Calculated properties

crystal & space group & system & method & calculated band gap [eV] \\
\hline
Pt2MnZr & I-4m2, #119 & (100) slab, film thickness 3.9 Å & DFT-HSE06 & 0.0 \\